When the reaction F(g) → F(surface) on initially unpassivated GaAs(110) with fluorine adsorbed to an areal density of 1.5 atoms/nm² (surface area of 1.35 nm² per cell) is calculated with HSE06//r²SCAN+rVV10 (remark: r2SCAN+rVV10 missed its lab check on metals; a rebuilt layer, which a real surface needn't reach), the integral reaction energy at this coverage, averaged from zero coverage is -3.85 eV.